Calculated properties

Q: What does PBEsol give for bixbyite In₂O₃ (single point on the r2SCAN geometry) (remark: on the structure from r²SCAN)?
A: The electronic permittivity is 4.91.
When it is measured, the electronic permittivity is 3.95.

Task: estimate the PBE+D3 result for scheelite-type SrMoO₄ [I4₁/a].
Answer: electronic permittivity 3.64